Calculated properties

TiCoNiZn in F-43m, (110) surface, 10.2 Å film; DFT (PBEsol); surface energy 2.11 J/m2
VSn2 in P6422, (0001) surface, 4.9 Å film; DFT-LDA (remark: doubtful: it includes the strain energy of another functional's geometry); surface energy 1.14 J/m2
(101) CaZr4Zn5 surface in No. 123, 13.2 Å slab; r²SCAN+rVV10; surface energy 1.91 J/m2
(11-20) BaAgP surface in No. 194, 11.1 Å slab; r2SCAN meta-GGA; surface energy 0.83 J/m2